DFT results

Formula  System  Theory  Remark  Result
Ga2O3 in the amorphous state  Ga atom (bonded to 4 O at 1.81 to 1.90 Å), defect-free, quenched sample 8  DFT (r2SCAN)  such values missed their lab check; a learned potential made the glass  quadrupole coupling C_Q of ⁷¹Ga 21.3 MHz; field-gradient asymmetry η 0.35
amorphous 1:4:1 indium-gallium-zinc oxide  Ga atom (bonded to 5 O; 4.00 Å from the defect) at an O vacancy (charge 0; the missing O was bonded to 1 In and 2 Ga; nearest metals Ga at 1.8 Å, In at 1.8 Å, Ga at 2.6 Å, Ga at 3.3 Å and Ga at 3.3 Å)  HSE06 on r²SCAN geometries  such values missed their lab check; a learned potential made the glass  quadrupole coupling C_Q of ⁷¹Ga 12.9 MHz
a-Ga-Zn-O (cation ratio Ga:Zn = 1:1)  Ga atom (bonded to 4 O; 3.44 Å from the defect) at an O vacancy (charge 0; the missing O was bonded to 2 Ga and 1 Zn; nearest metals Zn at 1.4 Å, Ga at 1.7 Å, Ga at 3.0 Å, Ga at 3.1 Å and Ga at 3.4 Å)  HSE06 on r²SCAN geometries  such values missed their lab check; a learned potential made the glass  quadrupole coupling C_Q of ⁷¹Ga 13.9 MHz
amorphous In-Ga oxide (In:Ga = 1:5)  Ga atom (bonded to 4 O; 2.29 Å from the defect) at interstitial H (charge -1; as H on metal; nearest metals Ga at 1.6 Å, Ga at 2.3 Å, Ga at 2.4 Å, Ga at 2.9 Å and In at 3.2 Å)  HSE06 on r²SCAN geometries  such values missed their lab check; a learned potential made the glass; usually not the lowest form at this charge  quadrupole coupling C_Q of ⁷¹Ga -19.5 MHz
amorphous 2:3:1 indium-gallium-zinc oxide  Ga atom (bonded to 4 O; 2.91 Å from the defect) at an O vacancy (charge 0; the missing O was bonded to 2 In and 1 Ga; nearest metals Ga at 1.5 Å, In at 2.4 Å, In at 2.5 Å, Zn at 2.9 Å and Ga at 2.9 Å)  HSE06 on r²SCAN geometries  such values missed their lab check; a learned potential made the glass  quadrupole coupling C_Q of ⁷¹Ga -10.6 MHz
a-In-Ga-O (cation ratio In:Ga = 1:2)  Ga atom (bonded to 4 O at 1.84 to 1.93 Å), defect-free, quenched sample 8  HSE06 on r²SCAN geometries  such values missed their lab check; a learned potential made the glass  quadrupole coupling C_Q of ⁷¹Ga 21.8 MHz
a-Ga-Zn-O (cation ratio Ga:Zn = 2:1)  Ga atom (bonded to 4 O; 3.86 Å from the defect) at interstitial H (charge -1; as a hydroxyl; nearest metals Zn at 2.3 Å, Ga at 2.4 Å, Ga at 2.5 Å, Zn at 2.6 Å and Ga at 3.3 Å)  DFT (r2SCAN)  such values missed their lab check; a learned potential made the glass; it may ionize in a larger cell; metals trap two of the electrons  quadrupole coupling C_Q of ⁷¹Ga 26.9 MHz; field-gradient asymmetry η 0.38
amorphous 3:2:1 indium-gallium-zinc oxide  Ga atom (bonded to 6 O; 3.42 Å from the defect) at interstitial H (charge -1; as a hydroxyl; nearest metals In at 2.6 Å, In at 2.6 Å, Ga at 2.7 Å, In at 2.7 Å and Ga at 3.0 Å)  HSE06 on r²SCAN geometries  such values missed their lab check; a learned potential made the glass; it may ionize in a larger cell; metals trap two of the electrons, and in HSE06 such forms are almost never as stable as charge +1  quadrupole coupling C_Q of ⁷¹Ga -15.9 MHz
amorphous In-Ga oxide (In:Ga = 2:1)  Ga atom (bonded to 5 O; to 4 O without the defect; 3.54 Å from the defect) at an O vacancy with one H 2.6 Å away (charge -1; as H on metal; the missing O was bonded to 3 In and 1 Ga; the metals nearest to the vacant site are In at 1.7 Å, Ga at 2.2 Å, In at 2.2 Å, Ga at 2.5 Å and Ga at 3.5 Å)  DFT (r2SCAN)  such values missed their lab check; a learned potential made the glass; metals trap two of the electrons, and in HSE06 such forms are almost never as stable as charge +1  quadrupole coupling C_Q of ⁷¹Ga -17.4 MHz; field-gradient asymmetry η 0.82
amorphous In-Ga-Zn oxide (In:Ga:Zn = 1:1:2)  Ga atom (bonded to 4 O; 3.27 Å from the defect) at an O vacancy holding two H (charge +2; as one H on metal and a hydroxyl; the missing O was bonded to 2 In and 2 Zn; nearest metals Zn at 1.9 Å, In at 2.2 Å, In at 2.5 Å, Zn at 2.6 Å and Ga at 3.3 Å)  HSE06 on r²SCAN geometries  such values missed their lab check; a learned potential made the glass  quadrupole coupling C_Q of ⁷¹Ga 15.2 MHz
a-Ga-Zn-O (cation ratio Ga:Zn = 1:2)  Ga atom (bonded to 4 O; 3.44 Å from the defect) at interstitial H (charge -1; as H on metal; nearest metals Ga at 1.6 Å, Ga at 2.4 Å, Zn at 3.0 Å, Zn at 3.2 Å and Zn at 3.3 Å)  DFT (r2SCAN)  such values missed their lab check; a learned potential made the glass; usually not the lowest form at this charge; includes a lasting rearrangement of the glass  quadrupole coupling C_Q of ⁷¹Ga 27.5 MHz; field-gradient asymmetry η 0.49
amorphous 3:1:1 indium-gallium-zinc oxide  Ga atom (bonded to 4 O; to 5 O without the defect; 2.11 Å from the defect) at an O vacancy (charge +2; the missing O was bonded to 2 In and 1 Ga; nearest metals Ga at 2.1 Å, In at 2.2 Å, In at 2.3 Å, In at 3.2 Å and Zn at 3.3 Å)  LAK on r²SCAN geometries  such values missed their lab check; a learned potential made the glass; includes a lasting rearrangement of the glass; the sign means little, as η is near 1  quadrupole coupling C_Q of ⁷¹Ga 7.8 MHz
a-Ga-Zn-O (cation ratio Ga:Zn = 5:1)  Ga atom (bonded to 4 O; 2.93 Å from the defect) at an O vacancy (charge +2; the missing O was bonded to 2 Ga and 1 Zn; nearest metals Ga at 2.1 Å, Ga at 2.5 Å, Zn at 2.6 Å, Ga at 2.9 Å and Ga at 3.3 Å)  DFT (r2SCAN)  such values missed their lab check; a learned potential made the glass; includes a lasting rearrangement of the glass  quadrupole coupling C_Q of ⁷¹Ga 13.0 MHz; field-gradient asymmetry η 0.35
amorphous 4:1:1 indium-gallium-zinc oxide  Ga atom (bonded to 4 O; 3.77 Å from the defect) at interstitial H (charge -1; as H on metal; nearest metals In at 1.8 Å, In at 2.1 Å, Zn at 3.0 Å, In at 3.1 Å and In at 3.4 Å)  DFT (r2SCAN)  such values missed their lab check; a learned potential made the glass; usually not the lowest form at this charge  quadrupole coupling C_Q of ⁷¹Ga 6.6 MHz; field-gradient asymmetry η 0.47
a-In-Ga-O (cation ratio In:Ga = 1:1)  Ga atom (bonded to 4 O; 2.35 Å from the defect) at an O vacancy (charge 0; the missing O was bonded to 3 Ga; nearest metals Ga at 1.4 Å, Ga at 1.9 Å, Ga at 2.3 Å, In at 3.4 Å and Ga at 3.7 Å)  HSE06 on r²SCAN geometries  such values missed their lab check; a learned potential made the glass  quadrupole coupling C_Q of ⁷¹Ga 19.2 MHz
amorphous 1:2:1 indium-gallium-zinc oxide  Ga atom (bonded to 4 O; 3.80 Å from the defect) at interstitial H (charge -1; as H on metal; nearest metals Ga at 1.7 Å, In at 2.1 Å, Zn at 3.5 Å, Ga at 3.6 Å and Ga at 3.8 Å)  HSE06 on r²SCAN geometries  such values missed their lab check; a learned potential made the glass; usually not the lowest form at this charge; includes a lasting rearrangement of the glass  quadrupole coupling C_Q of ⁷¹Ga -17.2 MHz
low-density amorphous InGaZnO4 (4.75 g/cm³)  Ga atom (bonded to 4 O; 3.03 Å from the defect) at an O vacancy holding two H (charge 0; as two H on metals; the missing O was bonded to 2 In, 1 Ga and 1 Zn; nearest metals In at 2.0 Å, Ga at 2.3 Å, Zn at 2.6 Å, In at 2.6 Å and Zn at 3.5 Å)  DFT (r2SCAN)  such values missed their lab check; a learned potential made the glass; includes a lasting rearrangement of the glass  quadrupole coupling C_Q of ⁷¹Ga -19.3 MHz; field-gradient asymmetry η 0.32